DFT results

r2SCAN molecular dynamics predicts that the recoil ejection of H from the surface of Si(111) surface capped with one H per outermost atom and then modified by adding HF at an areal density of 0.9 nm⁻² (H coordinated to 1 Si of the surface, topmost atom 0.69 Å higher, H kicked straight out along the normal, lateral cell area 1.15 nm², 0 K) (remark: not checked against measurements) has an estimated residual outward kinetic energy of H after escape, for a recoil energy of 3.647 eV of 0.10 eV and an estimated residual outward kinetic energy of H after escape, for a recoil energy of 5.148 eV of 1.63 eV.